| formula | symmetry | case | functional | remark | result | measured |
|---|---|---|---|---|---|---|
| K$_{2}$Sc$_{3}$Zr$_{6}$O$_{6}$N$_{6}$ | Cm | - | DFT-r2SCAN | - | shear modulus G 75 GPa; Young's modulus 188 GPa | - |
| Ba$_{2}$AlNbO$_{6}$ (barium aluminum niobate) | P6$_{3}$/mmc | - | DFT-r2SCAN | - | net magnetization 0.00 μB/atom | - |
| LaZr3N5 | C2/m | (20-5) surface | DFT-r2SCAN | - | γ$_{surf}$ 1.75 J/m2 | - |
| La6SnTe7 | P21 | (100) surface | RPBE | - | RPBE adsorption energy of H -0.18 eV; ΔE_CO* (RPBE) -0.66 eV; E$_{ads}$(H) − E$_{ads}$(CO) (RPBE) 0.48 eV | - |
| Li$_{5}$Ag$_{4}$AuSc$_{6}$In$_{4}$O$_{20}$ | C2/m | - | DFT-r2SCAN | - | net magnetization 0.00 μB/atom | - |
| Y$_{2}$NiRhAs$_{2}$ | Pmmn | - | DFT-r2SCAN | - | ΔH$_{f}$ -1.19 eV per atom | - |
| Sc$_{2}$S$_{3}$ (scandium(III) sulfide) | Fddd | - | r2SCAN+rVV10 | - | mass per unit volume 2.94 g/cm3; energy relative to the most stable decomposition products -112 meV/atom; E$_{coh}$ per atom 5.75 eV per atom | density = 2.91 g/cm³ (orthorhombic, 298 K), cohesive energy = 5.71 eV per atom (heats of formation) |
| CsK$_{3}$Si$_{2}$As$_{4}$ | Cm | - | r2SCAN+rVV10 | - | mass per unit volume 3.28 g/cm3; energy relative to the most stable decomposition products 14 meV/atom; E$_{coh}$ per atom 3.12 eV per atom | - |
| NaLiMgSiTe$_{4}$ | Pc | - | r2SCAN+rVV10 | - | shear modulus G 8 GPa; Young's modulus 22 GPa | - |
| RhZnSb | Fm-3m | (111) surface | RPBE | - | RPBE adsorption energy of H -0.25 eV | - |
| Hf$_{10}$CoSb$_{5}$ | I422 | - | DFT-r2SCAN | - | mass per unit volume 12.24 g/cm3; energy relative to the most stable decomposition products 11 meV/atom; E$_{coh}$ per atom 5.60 eV per atom; D(E$_{F}$) 0.44 per eV per atom | - |
| NaCo₃O₆ | Cmcm, no. 63 | (001) surface plane | RPBE | relaxed again to a volume 8% larger than its try's | RPBE adsorption energy of O 3.22 eV | - |